At the scalar-relativistic ωB97M-V level, the isolated neutral Ne–Cu diatomic system (lowest electronic state found, relative to the separate atoms) (remark: not checked against measurements) shows a two-body interaction energy at 1.6 Å separation of 2.379 eV, a two-body interaction energy at 1.8 Å separation of 1.073 eV, a two-body interaction energy at 2 Å separation of 0.535 eV, a two-body interaction energy at 2.2 Å separation of 0.284 eV, a two-body interaction energy at 2.4 Å separation of 0.154 eV and a two-body interaction energy at 2.6 Å separation of 0.082 eV.
According to RPBE on rescaled r²SCAN geometries, an isolated 0.43 nm thick (001) slab of Si2 Ti1 (space group #70) (with a the shortest axis and c the longest, 2 atomic layers) (remark: not checked against measurements) has an energy per atom relative to the bulk crystal at 0 K of 0.692 eV atom⁻¹ and an effective surface energy γ_eff at 0 K (excess energy per nominal area) of 1.66 J/m^2.
At the r2SCAN meta-GGA level, interstitially dissolved C at the [001] symmetric tilt Σ5 (310) boundary in CsCl-type RhAl (one solute atom per 0.84 nm²) (remark: not checked against measurements) shows a segregation energy at the most stable site, relative to an interstitial site in bulk RhAl (negative = favourable) of -2.97 eV.
According to LC-ωPBE-D3(BJ)/SMD//B3LYP-D4, hydrolytic cleavage of the silicon–oxygen bond of the SiO2 model compound SiF3-OSiH3 facilitated by aqueous HF (3 further explicit waters, etchant at 1 mol/L, associative path) (remark: this method missed its lab check; the change with temperature is unreliable) has a log10 of the pseudo-first-order Eyring rate constant per bond in s⁻¹ at 80 °C and 1 mol/L etchant of 4.2.
According to HSE06//r²SCAN+rVV10, the removal of one surface atom as AlF3(g) on (0001) surface of AlN, three quarters of its topmost aluminum atoms capped by NH2 and the remainder by NH3, following adsorption of 6.0 HF per square nanometer (1.00 nm² cell) (remark: not checked against measurements; an upper bound; the polar slab has an unscreened field) has an E_removal (easiest site found, any ligands from the surface) of 7.55 eV.
According to r2SCAN meta-GGA, an O atom (bonded to 3 In and 1 Zn; 3.13 Å from the defect) at an O vacancy holding one H (charge -1; as H on metal; the missing O was bonded to 3 In and 1 Zn; nearest metals In at 1.7 Å, In at 2.0 Å, In at 2.3 Å, In at 3.5 Å and In at 3.9 Å) in amorphous In-Ga-Zn oxide (In:Ga:Zn = 10:1:1) (remark: such values missed their lab check; a learned potential made the glass; it may ionize in a larger cell; metals trap two of the electrons, and in HSE06 such forms are almost never as stable as charge +1; the sign means little, as η is near 1) has a nuclear quadrupole coupling constant C_Q of ¹⁷O of -2.30 MHz and an electric field gradient asymmetry parameter of 0.99.
According to r²SCAN+rVV10, the removal of one surface atom as GeF4(g) on Si0.5Ge0.5(100)-(2×1), one Cl per dimer atom, with 4.9 Cl per nm² then replaced by F (1.23 nm² cell) (remark: not checked against measurements; a rebuilt layer, which a real surface needn't reach; an upper bound; one random arrangement of the alloy) has an E_removal (easiest site found, any ligands from the surface) of 6.38 eV.
According to PBE0-D3(BJ)//ωB97X-D3(BJ), the dissociative attachment of a free electron to MgF2 (gas phase, products MgF⁻ and F) (remark: not checked against measurements) has a thermochemical threshold at 0 K of 4.41 eV.
At the r²SCAN+rVV10 level, La-doped wurtzite Al0.67Sc0.33N with La on 16.7% of cation sites ((0001) film at +2% biaxial strain, one quasi-random Al24Sc16La8N48 cell, uniform polarization reversal through the layered hexagonal structure) shows a cell volume per cation at the saddle point of 24.84 Å3, a transition-state c/a ratio of 1.355 and a theoretical band gap (at the transition state) of 1.43 eV.
According to ωB97M-V//PBE0-D3(BJ), the gas-phase reaction AlCl2(NHtBu) → AlCl2 + NHtBu (remark: not checked against measurements) has a reaction enthalpy for bond cleavage at 298 K of 424.2 kJ/mol, a free energy change ΔG for the reaction at 298 K, 1 bar of 368 kJ/mol, a free energy change ΔG for the reaction at 500 K, 1 bar of 327 kJ/mol and a free energy change ΔG for the reaction at 700 K, 1 bar of 287 kJ/mol.
According to scalar-relativistic ωB97M-V, the isolated neutral Nb–Hf diatomic system (lowest electronic state found, relative to the separate atoms) (remark: not checked against measurements; lacks spin-orbit coupling, which matters here) has a two-body interaction energy at 1.8 Å separation of 0.726 eV, a two-body interaction energy at 2 Å separation of -1.693 eV and a two-body interaction energy at 2.2 Å separation of -2.138 eV.
At the HSE06 on r²SCAN geometries level, an O atom (bonded to 1 Ga and 2 Zn; 3.05 Å from the defect) at interstitial H (charge +1; as a hydroxyl; nearest metals Zn at 2.3 Å, Zn at 2.6 Å, Zn at 2.6 Å, Zn at 2.7 Å and Ga at 2.8 Å) in glassy InGaZnO4 (remark: such values missed their lab check; a learned potential made the glass) shows a nuclear quadrupole coupling constant C_Q of ¹⁷O of 5.05 MHz.
According to HSE06 hybrid DFT, Ir1 Nb1 (space group #51) (r2SCAN structure, axes b < c < a) has an areal ballistic conductance for transport normal to the (111) plane of 0.972 ×10¹⁵ S/m².
At the RPBE//rev-vdW-DF2 level, the dissociation of adsorbed CH3CHCH into adsorbed CH3CCH and H on Ru(10-11) shows an Ea from the adsorbed reactant of 0.32 eV.
At the r2SCAN meta-GGA level, the C54 TiSi2(001) / about 10 Å of melt-quenched TiN / C54 TiSi2(001) junction (mean of 3 small samples, listed from the bottom up, close-packed rows parallel, with a the shortest axis and c the longest) (remark: this method missed its lab check; a learned potential made the glass) shows a rigid work of separation at the weakest rigid cut of 3.41 J/m^2.
According to rev-vdW-DF2, Ti(CH3CH(CH3)O)3(NH3) adsorbed on N/Ti-terminated TiN(100) (remark: this method missed its lab check) has a formation energy w.r.t. Ti(s) + CH4(g) + H2O(g) + NH3(g) + H2(g) of -0.19 eV.